| Crystal | Space group | Functional | E(lowest collinear) − E(spin spiral) [meV per magnetic atom] | Spin-spiral rotation angle per unit length [° per nm] | Departure from collinearity between the closest mutually rotated neighbouring moments in the spiral [°] |
|---|---|---|---|---|---|
| cubic BaFeO3 | Pm-3m | DFT-r2SCAN | 0.0 | 0 | 0.00 |